## CoO2 in Ima2
r2SCAN+U results
magnetic moment: 0.00 μ_B/atom

## FeZr2P2 in C2/m
DFT (r2SCAN) results
density ρ: 6.17 g/cm³
atomisation energy per atom: 5.73 eV atom⁻¹
density of states at the Fermi level: 0.202 per eV per atom

## Ba2B6O11 in Fdd2
r2SCAN, harmonic results
r2SCAN frequency of the lowest optical mode at Γ (negative values denote imaginary frequencies): 52 cm^-1
r2SCAN wavenumber of the highest optical mode at Γ excluding the non-analytical term: 1442 cm^-1
DFT (r2SCAN) frequency of the lowest-lying period-doubling lattice mode (imaginary taken as negative): 30 cm^-1
largest-magnitude imaginary frequency in the r2SCAN phonon spectrum (shown as negative, 0 if none): 0 cm^-1
highest frequency in the r²SCAN phonon dispersion: 1443 cm^-1
average phonon frequency ⟨ω⟩ calculated with r2SCAN: 607 cm^-1

## V2Cr3O10 in P1
r2SCAN+U results
site magnetic moment (max.): 2.24 μB
Js: 0.63 T
ferromagnetic stabilization energy relative to the lowest competing magnetic order: 2.8 meV per magnetic atom

## GaMgSc2Si in Pmc21
DFT (r2SCAN) results
elastic shear modulus: 61 GPa
Young's modulus of elasticity: 147 GPa

## ThPbF6 in P321
r2SCAN+rVV10 results
enthalpy of formation: -3.77 eV atom⁻¹

## NiSrF6 in R-3m
hybrid DFT (HSE06) results
computed E_gap: 3.92 eV

## Be4CoTi in Cmmm
DFT (r2SCAN) results
V/N: 9.8 Å3/atom

## YFeB2O6 in R32, bands: r2scan
constrained RPA (on r2SCAN's bands without spin) results
Hubbard parameter U of the frontier d bands in the constrained random-phase approximation: 4.2 eV
Hund's exchange JH of the frontier d bands from constrained RPA: 0.49 eV
cRPA U/W ratio of the frontier d bands: 1.44
ion-to-ion electron-transfer cost over the orbitals' spread due to hopping: 4.37

## InLaBr4 in P2/c
optB86b-vdW results
V/N: 34.4 Å3/atom

## Na3Mn2O5 in P-1
r2SCAN+U results
computed minimum direct band gap: 1.02 eV

## aluminium oxyfluoride in Pmn21
r2SCAN+D4 results
density ρ: 3.70 g/cm³
energy above the convex hull of competing phases: 92 meV per atom